Calculated properties

Task: estimate the HSE06 result for tetragonal GaZnAu2La in I-4m2.
Answer: electronic density of states near the Fermi level (within about 0.2 eV) 0.536 states/eV per atom